With rev-vdW-DF2 on r2SCAN+rVV10 geometries, we obtain for one Nb adatom on free-standing monolayer h-BN with a four-atom hole (one N and its three neighbours) whose 6 rim atoms are replaced by O (remark: the same calculation in r2SCAN+rVV10 missed its lab check) a binding energy (at its deepest site, against the free atom, positive if bound) of 0.87 eV and an energy relative to an adatom on the pristine sheet (at its deepest site) of 0.17 eV.